Calculated properties

We ran SevenNet-0 (machine-learned potential) on the (001) facet of GaSb (gallium antimonide) in P4₂/mnm (8.7 Å thick film) and found that its specific surface energy is 0.3 J/m^2.